DFT results

gaseous GaI3, name: gallium triiodide by ωB97X-D3(BJ) => Ga-I distance (center to ligand) 2.440 Å, I-Ga-I angle 120 degrees
the gas-phase ligand exchange GaF3 + AlI3 → GaF2I + AlFI2 by ωB97X-D3(BJ) => Ga-I distance (new bond in the first product) 2.41 Å, Ga-I Mayer bond order (new bond in the first product) 1.22, Hirshfeld charge on the Ga in the first product 0.63 e, Al-F distance (new bond in the second product) 1.64 Å, Al-F Mayer bond order (new bond in the second product) 1.14, Hirshfeld charge on the Al in the second product 0.50 e